| crystal | system | functional | magnetization integrated over the atomic spheres of the SiF at 99.76 fs [μ_B] | magnetization integrated over the atomic spheres of the SiF at 122.62 fs [μ_B] |
|---|---|---|---|---|
| initially bare Si(100), with buckled dimers (p(2×2)), then modified (added F: 1.7 per nm²) | recoil ejection of SiF from the surface, kick along the outward normal to the group SiF as a whole, which has 3 Si-Si bonds to the surface and whose Si lies 1.51 Å below the highest atom, 1.18 nm² cell at 0 K, one trajectory after a recoil of 8.285 eV | r2SCAN molecular dynamics | 0.22 | 0.26 |